With DFT-PBEsol, we obtain for orthorhombic CuInO in #67 (at 15 GPa) an average volume per atom of 13 A^3/atom.
Calculations on rhombohedral ordered Zr<sub>0.4</sub>Ti<sub>0.6</sub>N in #166 with DFT-PBEsol yield an average volume per atom of 10 A^3/atom.
Calculations on antiperovskite CdCNi3 in Pm-3m with DFT-PBE yield an average volume per atom of 12 A^3/atom.
With PBE+U, we obtain for Fe2PbSb3O8 in Ama2 an average volume per atom of 16 A^3/atom.